{"compound": "MgZn3O4", "space_group": "Pm-3m", "system": "neutral Zn-on-Mg antisite, 32-atom cell", "method": "GGA-PBE", "average outward movement of the atoms coordinating the defect site [angstrom]": 0.024, "maximum host-atom displacement [angstrom]": 0.024}
{"compound": "CsRbSnBr6", "space_group": "F-43m", "system": "(110) face, 7.9 Å film", "method": "GGA-PBE", "specific surface energy [J m-2]": 0.1}
{"compound": "AuLiTe4", "space_group": "P2/c", "system": "(010) face, 13.1 Å film", "method": "PBE+D3(BJ)", "VBM depth below vacuum [eV]": 4.1}
{"compound": "BaHfN2", "space_group": "R3m", "system": "(11-20) face, 5.5 Å film", "method": "GGA-PBE", "conduction band minimum below the vacuum level [eV]": 2.5}